Simulation summary

transition-state theory on ωB97M-V//r2SCAN+rVV10 run on hydroxylated α-Al2O3(0001), with 15.3 bridging OH per nm², reaction O-MoCl4* + H2O → O-MoCl3(OH)* + HCl (co-reactant's ligand exchange; following O-H* + MoCl5 → O-MoCl4* + HCl; the grafted Mo is bonded to one O of the surface), 1.37 nm² cell (remark: r2SCAN+rVV10 missed its lab check on barriers; the products lie above the transition state) finished: log k (base 10, s⁻¹) referenced to the adsorbed state, T = 300 °C = 4.6, log k (base 10, s⁻¹) referenced to the adsorbed state, T = 400 °C = 5.7
r2SCAN+rVV10 run on SiCl2 adsorbed on the clean RuAl(110) surface, coverage 1.00 per nm², reacted: split into SiCl (on Al and Ru) and Cl (on Al and Ru), 1 Si-Cl bond opened (remark: this method missed its lab check; other products may be lower) finished: adsorption energy with surface reaction, referenced to the gas-phase molecule (exothermic negative) = -4.40 eV
r2SCAN+rVV10 run on MFM capacitor at V = 0 (film: Pca21 Hf0.5Zr0.5O2 (001), both electrodes: Ir (111)), 8 cation planes thick, ordered alloy, fcc Ir strained to fit the film, abrupt single-domain model, polarization counted from cubic fluorite (remark: the same calculation in HSE06 missed its lab check; the electrode is strained by up to 6.7%) finished: conduction-band offset from the electrode Fermi level (P away from the interface) = 2.86 eV, φ_Bn at the interface where P points from the film into the electrode = 2.97 eV, Schottky barrier for holes Φ_Bp (P away from the contact) = 1.77 eV, hole Schottky barrier height with polarization pointing toward the interface = 1.66 eV
GGA-PBEsol run on cubic rhodium (space group Fm-3m, No. 225), Ti on Rh's site at the 1/2⟨110⟩ edge dislocation, Burgers vector 1/2⟨110⟩, line along ⟨112⟩, glide plane (111), one defect per 9.3 Å of line finished: Ti nearest-neighbour distance in bulk = 2.66 Å, Löwdin charge of Ti in the bulk = 0.39 e